formula; space group; case; method; result
Ni2Ti; Fd-3m; -; DFT-r2SCAN; "lattice constant a 6.646 Å; density 7.479 g/cm³; mean distance to the nearest neighbour 2.485 Å; shortest distance from Ni to its first shell of neighbours 2.350 Å; longest distance from Ni to its first shell of neighbours 2.350 Å"
Al3GaN4; C2/m; -1% biaxial strain in the (001) plane; DFT-r2SCAN; "lattice constant a 9.484 Å; lattice constant b 2.859 Å; lattice constant c 5.027 Å; density 5.106 g/cm³; mean distance to the nearest neighbour 2.011 Å; shortest distance from Ga to its first shell of neighbours 2.057 Å"